BEEF-vdW run on ZnAl2GeN4 in I-42m finished: calculated smallest valence-to-conduction band gap at the same k-point = 2.762 eV
PBEsol run on ZrSn2O6 in P-31m (remark: doubtful) finished: hole effective mass (harmonic mean over directions) = 1.262 m_e
HISS run on SrCuGa2Sn in Imm2 finished: calculated band gap = 0.00 eV
HLE17 run on AgCu7 in Fm-3m finished: average DOS within approximately ±0.2 eV of the Fermi level = 0.249 states/eV per atom
PBEsol run on Fr2MnI6 in Fm-3m finished: magnetic moment = 0.34 μB/atom
r2SCAN run on CaHfO3 in Cmcm finished: maximum phonon frequency at Γ (simulation cell) = 742.5 cm-1
PBEsol run on Bi5SbO8S in P1 finished: v_t (polycrystal) = 1.618 km/s, Debye temperature Θ_D from the average sound velocity = 201.5 K
SevenNet-l3i5 (machine-learned potential) run on TiSi3C4 in Pmm2, +1% biaxial strain in the (001) plane, other dimensions held finished: E_strained − E_unstrained = 2.755 meV atom⁻¹, average in-plane stress (tensile positive) = 3.947 GPa
PET-OMat-S (machine-learned potential) run on NiRhF6 in R-3 finished: average volume per atom = 12.6 A^3/atom
SevenNet-0 (machine-learned potential) run on Ba2IrNiO6 in Fm-3m finished: wavenumber of the lowest-lying optical phonon at the Brillouin zone centre (negative if imaginary) = 87.27 cm-1
PBEsol run on Au2AgSn in Pm finished: bulk modulus K = 103 GPa
MS-PBEl run on RhSbO4 in Cmmm finished: average DOS within approximately ±0.2 eV of the Fermi level = 0.116 states/eV per atom
rMS-RPBEl run on LaAgZn2 in R3m (remark: doubtful: it includes the strain energy of another functional's geometry) finished: formation energy per atom = -0.26 eV/atom
DD-PBE0 run on ordered Mg0.25Cd0.75S in P-43m, -2.4% (001) biaxial strain, out-of-plane dimension fixed finished: calculated band gap = 3.10 eV
PBEsol run on ordered AlP0.5Sb0.5 in Pmc2_1, at 2 gigapascals finished: wavenumber of the lowest-lying optical phonon at the Brillouin zone centre (negative if imaginary) = 46.69 cm-1, lattice thermal conductivity at 300 K, averaged over x, y and z = 22.54 W/(m·K), isotopically pure lattice thermal conductivity κ_pure at 300 K, averaged over x, y and z = 22.82 W/(m·K)
r²SCAN+rVV10 run on Hf4Nb4InSn in Cmmm finished: average volume per atom = 20.0 A^3/atom